Simulation summary

We ran RPBE//r²SCAN+rVV10 on the reaction F(g) → F(surface) on Rh(100) slab, initially bare, with F surface coverage of 27.9 atoms per square nanometre (periodic surface cell, 1.15 nm² in area) (remark: r2SCAN+rVV10 missed its lab check; a rebuilt layer, which a real surface needn't reach; its electronic state is in doubt; r2SCAN+rVV10's magnetism here may be an artefact) and found that its average reaction energy from zero to this coverage is -2.86 eV.
We ran HSE06//r²SCAN+rVV10 on the reaction 1/2 H2(g) → H(surface) on 4H-SiC(000-1) terminated by one H per top-layer C atom, after adsorption of 12.2 H nm⁻² (periodic surface cell, 0.98 nm² in area) (remark: r2SCAN+rVV10 missed its lab check on metals; a rebuilt layer, which a real surface needn't reach; on the hexagonally stacked one of this polytype's two terraces) and found that its average reaction energy from zero to this coverage is 0.10 eV and its ΔE_r averaged over the coverage interval starting at 8.1 nm⁻² and ending at this coverage is -0.02 eV.
When the reaction H(g) → H(surface) on Ge(111), with one H on each top Ge atom, after adsorbing 9.6 H per nm² (1.25 nm² cell) is calculated with rev-vdW-DF2//r²SCAN+rVV10 (remark: r2SCAN+rVV10 missed its lab check on metals; a rebuilt layer, which a real surface needn't reach), the average reaction energy from zero to this coverage is -2.20 eV.
We ran HSE06//r²SCAN+rVV10 on the reaction HF(g) → HF(surface, split or whole) on initially bare α-Al2O3(1-102), after adsorbing 6.6 HF per nm² (1.22 nm² cell) (remark: not checked against measurements) and found that its average reaction energy from zero to this coverage is -1.94 eV and its ΔE_r averaged over the coverage interval starting at 4.1 nm⁻² and ending at this coverage is -1.80 eV.
When the reaction O(surface) + H2S(g) → S(surface) + H2O(g) on clean bixbyite Y2O3(111) with 1.5 O/nm² exchanged for S (periodic surface cell, 1.94 nm² in area) is calculated with RPBE//r²SCAN+rVV10 (remark: not checked against measurements), the average reaction energy from zero to this coverage is -0.08 eV and the ΔE_r averaged over the coverage interval starting at 0.5 nm⁻² and ending at this coverage is -0.04 eV.
When the reaction 1/2 Cl2(g) → Cl(surface) on Ir(100) slab, initially bare, with Cl surface coverage of 3.4 atoms per square nanometre (periodic surface cell, 1.18 nm² in area) is calculated with rev-vdW-DF2//r²SCAN+rVV10 (remark: r2SCAN+rVV10 missed its lab check), the average reaction energy from zero to this coverage is -2.07 eV and the ΔE_r averaged over the coverage interval starting at 0.9 nm⁻² and ending at this coverage is -2.07 eV.
When the reaction H(g) → H(surface) on initially bare cubic TaN(100), after adsorbing 15.6 H per nm² (0.77 nm² cell) is calculated with r²SCAN+rVV10 (remark: not checked against measurements; a rebuilt layer, which a real surface needn't reach; r2SCAN+rVV10's magnetism here may be an artefact; the slab may be too thin; the starting surface has a lower form), the average reaction energy from zero to this coverage is -2.78 eV.
When the reaction O(surface) + 2 HF(g) → 2 F(surface) + H2O(g) on F-modified monoclinic ZrO2(001) carrying 7.5 bridging F per nm², after each of 2.8 O per nm² was replaced by 2 F (periodic surface cell, 1.07 nm² in area) is calculated with HSE06//r²SCAN+rVV10 (remark: not checked against measurements; a rebuilt layer, which a real surface needn't reach), the average reaction energy from zero to this coverage is -1.51 eV and the ΔE_r averaged over the coverage interval starting at 1.9 nm⁻² and ending at this coverage is -1.41 eV.
We ran RPBE//r²SCAN+rVV10 on the reaction H2S(g) → S(surface) + H2(g) on initially bare Mo(211), after adsorbing 4.1 S per nm² (0.97 nm² cell) (remark: r2SCAN+rVV10 missed its lab check; r2SCAN+rVV10's magnetism here may be an artefact) and found that its average reaction energy from zero to this coverage is -2.33 eV.
When the reaction 1/2 F2(g) → F(surface) on F-covered Si(111) at 11.7 F atoms/nm², starting from the clean (2×2) reconstruction with adatoms and rest atoms (periodic surface cell, 1.53 nm² in area) is calculated with HSE06//r²SCAN+rVV10 (remark: r2SCAN+rVV10 missed its lab check on metals; a rebuilt layer, which a real surface needn't reach), the average reaction energy from zero to this coverage is -4.59 eV and the ΔE_r averaged over the coverage interval starting at 10.4 nm⁻² and ending at this coverage is -4.45 eV.
We ran RPBE//r²SCAN+rVV10 on the reaction O(surface) + 2 HCl(g) → 2 Cl(surface) + H2O(g) on initially bare tetragonal SrTiO3(001), SrO-ended, after replacing 5.0 O per nm² by 2 Cl each (1.21 nm² cell) (remark: not checked against measurements; a rebuilt layer, which a real surface needn't reach) and found that its average reaction energy from zero to this coverage is -2.18 eV and its ΔE_r averaged over the coverage interval starting at 2.5 nm⁻² and ending at this coverage is -1.49 eV.
We ran r²SCAN+rVV10 on the reaction O(g) → O(surface) on initially bare Ta(110), after adsorbing 3.3 O per nm² (0.92 nm² cell) (remark: this method missed its lab check) and found that its average reaction energy from zero to this coverage is -8.27 eV.